Simulation summary

crystal & symmetry & system & experiment & functional & remark & result \\
\hline
Ca$_{5}$Nb$_{4}$O$_{15}$ & P$\bar{3}$c1, No. 165 & - & - & r2SCAN meta-GGA & - & modulus of rigidity 77 GPa; Young's modulus of elasticity 198 GPa \\
Sr$_{2}$PdZn & Amm2, No. 38 & - & - & r2SCAN+rVV10 & - & compression modulus 34 GPa \\
Lu$_{2}$ReIr$_{3}$ & P6$_{3}$/mmc, No. 194 & - & - & phonons alone in r2SCAN, at 300 K & - & electron MFP at 300 K from r²SCAN 2.6 nm \\
Nd2FeCo17Si8 & Fmmm & - & - & r2SCAN meta-GGA & - & modulus of rigidity 77 GPa; Young's modulus of elasticity 204 GPa \\
PSe & P2$_{1}$/c, No. 14 & (20$\bar{1}$) surface plane & - & r2SCAN+rVV10 & - & surface energy σ 0.15 J/m² \\
Fe$_{2}$TiO$_{5}$ & C2/c, No. 15 & - & - & r2SCAN meta-GGA & - & modulus of rigidity 87 GPa; Young's modulus of elasticity 228 GPa \\
ZnInGeAs$_{3}$ & Cm, No. 8 & (010) surface plane & - & r2SCAN meta-GGA & on (010), with the saddle 0.14 eV below the gas & energy barrier for dissociating gaseous NH$_{3}$ on the surface (r²SCAN) 0.00 eV \\
Ag4Ta7(AsF6)F42 & P1 & - & - & r2SCAN+D4 & - & crystallographic density D$_{x}$ 5.20 g/cm³; E$_{hull}$ (compound itself excluded from the hull) 0 meV atom⁻¹ \\
Hf4SiC2 & Cmcm & - & - & r2SCAN meta-GGA & - & atomic volume 15.4 Å³/atom \\
Dy$_{2}$Co$_{2}$In & Cmmm, No. 65 & - & - & r2SCAN meta-GGA & 4f moments left out & total magnetic moment per atom 0.00 μ_B/atom \\
In3Al5O12 & Ia-3d & - & - & HSE06+D3 & - & calculated energy gap 4.46 eV \\
IrZn$_{16}$Sn$_{15}$As$_{24}$N$_{8}$ & P1, No. 1 & - & - & r2SCAN meta-GGA & the magnetic order is undecided & total magnetic moment per atom 0.01 μ_B/atom \\
TaNb2C2 & R-3m & - & - & r2SCAN meta-GGA & - & compression modulus 264 GPa \\
TlCu2Te3 & Cc & (13-1) surface & - & r2SCAN+rVV10 & - & surface energy σ 0.49 J/m² \\
Cu2MgSiSe4 & Pmn21 & (010) surface & - & r2SCAN+rVV10 & - & surface energy σ 0.34 J/m² \\
Cu2InTe3 & Cc & - & - & r2SCAN+rVV10 & - & atomic volume 27.8 Å³/atom \\
ZrWSi & Pnma, No. 62 & - & - & DFT (PBEsol) & - & total magnetic moment per atom 0.00 μ_B/atom \\
Hf$_{7}$ZrO$_{16}$ & P1, No. 1 & (010) surface plane & - & r2SCAN+rVV10 & - & surface energy σ 1.68 J/m² \\
GaTi$_{8}$N$_{4}$ & I4/m, No. 87 & (310) surface plane & - & r2SCAN meta-GGA & on (310), with the saddle 0.54 eV below the gas & energy barrier for dissociating gaseous H$_{2}$ on the surface (r²SCAN) 0 eV \\
Cs$_2$F$_5$Ho (101) surface & Pnma & - & - & r2SCAN+rVV10 & 4f levels left out & ionization energy (IE) calculated with a semilocal XC functional 6.90 eV; electron affinity E$_{ea}$ calculated with a semilocal XC functional -0.48 eV \\
Ra4SrZr5O15 & R-3m & - & - & the study of doping limits (r2SCAN, against HSE06's band edges) & - & E$_{F}$ − E$_{V}$ at the p-type doping limit 1.06 eV \\
BaHf3N4 & P63/mmc & - & - & r2SCAN meta-GGA & - & total magnetic moment per atom 0.00 μ_B/atom \\
Ag8Cu8Zn8Sn7ReSe32 & I-4 & - & - & r2SCAN+rVV10 & - & modulus of rigidity 19 GPa; Young's modulus of elasticity 53 GPa \\
Ba2AgO3 & Immm & - & - & r2SCAN meta-GGA & - & compression modulus 86 GPa \\
CrGa$_{15}$Si$_{8}$Te$_{8}$ & C2, No. 5 & - & - & r2SCAN+rVV10 & - & calculated energy gap 0.17 eV \\
BaWN3 & P21/c & - & - & an optimally tuned hybrid (PBE-based, with a spin-orbit correction) & - & calculated difference between the minimum direct gap and the fundamental gap with the optimally tuned hybrid functional 0.04 eV \\
La$_{2}$GdO$_{3}$ & P$\bar{3}$m1, No. 164 & - & - & r2SCAN meta-GGA & - & elongation of the equilibrium crystal shape 1; flatness of the crystal's equilibrium form 1.02; average surface energy γ$_{avg}$ of the Wulff particle 0.954 J/m²; formation energy E$_{f}$ of 5 nm NPs -2.920 eV/atom; equilibrium crystal shape (ECS) sphericity Ψ 0.93 \\
HfZrRh$_{2}$ & Cmcm, No. 63 & (010) surface plane & - & r2SCAN meta-GGA & - & r²SCAN ΔE$_{ads}$(H) -0.678 eV \\
Ga2GeI8 & C2/m & - & - & DD-r2SCANH with spin-orbit coupling & - & calculated energy gap 3.31 eV \\
Mg$_{28}$CdZn$_{2}$SnO$_{32}$ & I4/mmm, No. 139 & - & - & a learned potential, harmonic, on a structure that the potential relaxed and DFT didn't & - & lowest zone-center optical phonon frequency (MLIP, imaginary shown as negative) 103 cm^-1; ω$_{max}$(Γ) (MLIP, no LO-TO splitting) 717 cm^-1; MLIP-predicted frequency of the softest cell-doubling mode (negative for an unstable mode) 85 cm^-1; largest imaginary phonon frequency from a machine-learning potential (given as negative, 0 if none) 0 cm^-1; phonon ω$_{max}$ (MLIP) 763 cm^-1; average vibrational frequency calculated with a machine-learned force field 372 cm^-1 \\
Rb$_{2}$O$_{2}$ & Immm, No. 71 & - & formation enthalpy -118.1 kcal/mol & r2SCAN meta-GGA & - & E$_{f}$ -1.12 eV/atom \\
Mo2AlGe3 & P3212 & (21-31) surface & - & r2SCAN meta-GGA & - & surface energy σ 1.80 J/m² \\